First-principles data

Crystal  Space group  System  Method  Remark  Result
surface Co(CO)4 splitting into Co(CO)3 and CO, all adsorbed, on Co/Si-terminated CoSi(100) precovered with 5.1 CH3 per nm²  -  simulation cell of 1.17 nm² in the surface plane  optB88-vdW//rev-vdW-DF2  the same calculation in rev-vdW-DF2 missed its lab check on clean surfaces' barriers; a pose with a barely broken bond is lower; an adsorbed state may be short-lived; it may split as it lands; the barrier may be too low, as DFT didn't follow the whole path; no saddle was found on the path  energy of the highest point on the proposed path relative to the adsorbed reactant 0.12 eV
α-cristobalite SiO2(101) terminated by 4.9 non-geminal single silanol groups per nm²  -  reaction O-H* + Sb(NMe2)3 → O-Sb(NMe2)2* + HNMe2 (first ligand exchange), 1.63 nm² slab cell  ωB97M-V//r²SCAN+rVV10 with a CCSD(T) cluster correction  not checked against measurements  ΔE_ads before reaction (negative if bound) -1.05 eV; energy of reaction between isolated reactants and isolated products -1.14 eV; E(adsorbed products) − E(separated reactants), before desorption -1.12 eV; E_des of the gaseous product -0.02 eV
bulk Ni  Fm-3m  etch reaction Ni(s) + 2 Htfac(g) → Ni(tfac)2(g) + H2(g) (tfac = trifluoroacetylacetonate)  r²SCAN+rVV10  another spin state is close in energy  overall reaction energy, normalised to the number of atoms removed 0.31 eV
EtOH adsorbed on GaN(10-10), with one NH2 on each top Ga and one H on each top N  -  undissociated, 1.01 molecules/nm²  r²SCAN+rVV10  -  shortest O-H···N hydrogen bond length, from adsorbate H to acceptor N 1.67 Å; largest O-H bond length change upon adsorption 0.056 Å
the aqueous cleavage of the Si-N bond of Si(NHSiH3)F2-NHSiH3 (a cluster model of silicon nitride) by H3PO4 with H3O⁺  -  3 further explicit waters, etchant at 1 mol/L, its parts already together, associative path  r²SCAN-D4/SMD//B3LYP-D4  this method missed its lab check; the vibrations don't confirm a saddle  Gibbs energy of the Si–N cleavage transition state (TS2) at 25 °C measured from the reactants at infinite separation 13.3 kJ/mol
amorphous In-Ga-Zn-O (In:Ga:Zn = 1:3:2)  -  Ga atom (bonded to 6 O; to 5 O without the defect; 2.44 Å from the defect) at interstitial H (charge -1; as a hydroxyl; nearest metals Zn at 2.4 Å, Ga at 2.4 Å, In at 2.7 Å, Zn at 2.8 Å and Zn at 2.8 Å)  r2SCAN  not checked against measurements; a learned potential made the glass; metals trap two of the electrons, and in HSE06 such forms are almost never as stable as charge +1; without the cell's charged background, about 0.2 eV higher per unit of positive charge; with the core hole its sign may differ  Ga 1s binding energy shift in the initial-state approximation, relative to the Ga mean in the pristine film -0.32 eV; initial-state ΔBE(Ga 1s) vs. the same atom without the defect -0.33 eV
TiN(111) with NH adsorbed at 100% of the lattice positions that the next N atoms would occupy  -  Cl atom (bonded to B; accepting 2 H bonds from N; one of 3 alike) of intact adsorbed BCl3, at a coverage of 1.08/nm²  RPBE ΔSCF on r²SCAN+rVV10 geometries  not checked against measurements; an idealized termination  ΔBE(Cl 2p3/2) vs. Cl bonded to B in BCl3(g) (adsorbate-free surface work function Φ added) -5.33 eV
an extra O atom in amorphous Ru50Zr50  -  in one cell, at the most stable site, with nearby atoms Zr 2.08, Zr 2.08, Zr 2.15, Zr 2.40, Zr 2.47 Å away, without zero-point energy  RPBE on rescaled r²SCAN geometries  not checked against measurements; a learned potential made the glass  solution energy per atom at the most stable site relative to triplet O2 gas -4.11 eV